DFT results

Calculations on LaYO$_{3}$ (R3, No. 146) with HSE06 hybrid DFT (remark: doubtful: a label or description may not fit the structure that was computed) yield an energy per atom referenced to the R$\bar{3}$-ordered phase with 61% unlike pairs of 2.906 meV atom⁻¹.